Simulation summary

formula & space group & system & method & remark & result \\
\hline
p(2×2)-O on Ru(0001) at a quarter monolayer in hcp hollows & - & band of the Zn-C stretch of CH2 bonded to C and Zn (one mode per cell) at the reacting site after the step ZnEt2 → ZnEt* + Et*, 1.0 nm² surface cell & r2SCAN+rVV10 & not checked against measurements; the product may have lower forms & infrared intensity (per cell, field normal to the surface) 6.0 km/mol \\
hydroxyl-terminated wurtzite ZnO(0001) with bridging OH at a surface density of 5.6 nm⁻² & - & O atom (bonded to 2 H, and to Zn of the surface; donating 2 H bonds to O) of intact adsorbed H2O, adsorption density 0.92 nm⁻² & r2SCAN+rVV10 & the slab has an unscreened polarization field; a bond of the surface opens & shortest bond length O-H 1.00 Å; longest bond length O-H 1.02 Å; bond length O-Zn (to the surface) 2.02 Å; shortest hydrogen-bond length from H to its acceptor (donated to O) 1.60 Å; height above the adsorbate-free surface's top heavy atom 0.7 Å \\
diamond cubic Si & Fd-3m & Pt on Si's site next to Te on Si's site, net spin 0 μB at charge +2 and 1 μB at charge +1 & HISS & such values missed their lab check & emission width at 0 K (electron capture at charge +2) 0.12 eV; emission width at 0 K (hole capture at charge +1) 0.13 eV \\
reaction Ni(dmap)* → Ni(CH3N(CH3)CH2C(CH3)O)* + H* on Al-terminated NiAl(100) & - & dmap: 1-dimethylamino-2-propoxide & harmonic transition-state theory on optB88-vdW//rev-vdW-DF2 & the same calculation in rev-vdW-DF2 missed its lab check on barriers; the barrier may be too low, as DFT didn't follow the whole path & log10 of the forward rate constant in s⁻¹ (200 °C) 0.3; log10 of the forward rate constant in s⁻¹ (300 °C) 2.7; log10 of the forward rate constant in s⁻¹ (400 °C) 4.3; log10 of the backward rate constant in s⁻¹ (300 °C, per site at unit coverages) 2.8 \\
CH$_{3}$CHCH* → CH$_{3}$CCH* + H* step on a θ-CuAl$_{2}$(101) slab with mixed Al/Cu termination & - & - & harmonic transition-state theory on RPBE//rev-vdW-DF2 & - & log10 of the forward rate constant in s⁻¹ (200 °C) -0.2; log10 of the forward rate constant in s⁻¹ (300 °C) 2.1; log10 of the forward rate constant in s⁻¹ (400 °C) 3.7; log10 of the backward rate constant in s⁻¹ (300 °C, per site at unit coverages) 4.0 \\
zinc-blende-phase Al$_{0.75}$Sc$_{0.25}$N alloyed with As on 8.33% of the anion sublattice & - & σ = 0, single SQS configuration, Al$_{36}$Sc$_{12}$N$_{44}$As$_{4}$ & r2SCAN+rVV10 & - & effective coordination number of As 4.0; mean bond length of As 2.391 Å \\
In-Ga-O in the amorphous phase (In:Ga at. ratio 1:2) & - & O atom (bonded to 1 In and 2 Ga; 1.68 Å from the defect) at interstitial H (charge +1; as a hydroxyl; nearest metals Ga at 2.5 Å, Ga at 2.6 Å, Ga at 2.8 Å, Ga at 2.9 Å and In at 3.1 Å) & DFT (r2SCAN) & such values missed their lab check; a learned potential made the glass; includes a lasting rearrangement of the glass & quadrupole coupling C_Q of ¹⁷O -3.92 MHz; field-gradient asymmetry η 0.58 \\
(10$\bar{1}$0)-oriented GaN with one Ga–NH$_{2}$ bond per surface Ga and one N–H bond per surface N & - & etch step *Ga + *NH + HF(g) + H2O(g) → *Ga-F + *NH-H + H2O(g) (HF splitting its H-F bond over Ga and NH, with H2O as the proton's relay), cell area 0.99 nm² & r2SCAN+rVV10 & - & zero-point correction to the activation barrier (from the adsorbed state) 0.01 eV; zero-point correction to the transition-state energy (relative to the separated reactants) 0.18 eV; zero-point correction to the co-adsorption energy of both molecules before reaction 0.17 eV; zero-point correction to the reaction energy (from the separated reactants to the separated products) 0.11 eV \\
atomic O adsorbed on Si-terminated Mo$_{3}$Si(110) precovered with 17.7 Si per nm² & - & supercell area of 1.35 nm² & optB88-vdW//rev-vdW-DF2 & the same calculation in rev-vdW-DF2 missed its lab check on clean surfaces; the search may have missed a lower arrangement of the layer & formation energy (against H2O(g) and H2(g)) -1.62 eV; change in adsorption energy from the clean surface (positive if weaker) -0.86 eV \\
orthorhombic TiSi$_{2}$ (titanium disilicide) & Cmcm & (011) face, C49 structure, axes a < c < b, 15.5 Å slab, relaxed in the 1×1 cell, a corrugated cut whose sides interlock by 0.40 Å, with Si outermost on both sides, for the outermost Si atom & DFT (r2SCAN) & - & outward displacement from the bulk site 0.00 Å; lateral displacement from the bulk site 0.27 Å; Bader charge -0.65 e; shortest Si-Si distance 2.319 Å \\
dissociation of SiHCl$_{3}$* into SiHCl$_{2}$* and Cl* on the Si-terminated (112) surface of tetragonal MoSi$_{2}$ precovered with 8.1 Cl atoms/nm² & - & supercell area of 1.24 nm² & RPBE//rev-vdW-DF2 & the layer has a lower arrangement that the search missed; the surface itself rearranges; the layer rearranges into a higher form than its reference, and a lower one may exist; may include a further rebuilding of the surface & energy of the transition state relative to the gas-phase reactant 4.01 eV \\
RhF$_{2}$* on Al/Rh-terminated RhAl(110) precovered with 5.9 Al(CH$_{3}$)/nm² & - & supercell area of 1.01 nm² & optB88-vdW//rev-vdW-DF2 & the same calculation in rev-vdW-DF2 missed its lab check on clean surfaces; the layer rearranges into a higher form than its reference, and a lower one may exist & formation energy (against Rh(s), HF(g) and H2(g)) -0.01 eV; change in adsorption energy from the clean surface (positive if weaker) 0.55 eV \\